Calculated properties

[r2SCAN on HSE06 geometries] monoclinic hafnia (space group P21/c), Sn(Hf)–Sr(Hf) center, charge -1, spin 1/2, about C1 symmetry, nucleus: O with 1 Sn at 1.99 Å, 1 Hf at 2.08 Å, 1 O at 2.12 Å and 1 Sr at 2.44 Å, 2.12 Å from the atom with the most spin (remark: this charge is never the stable one; in a test radical the isotropic part was over 25% off the all-electron value): isotropic ¹⁷O HFCC = -76.6 MHz, uniaxial hyperfine constant b of the oxygen-17 nucleus (A∥ = a + 2b) = -71.5 MHz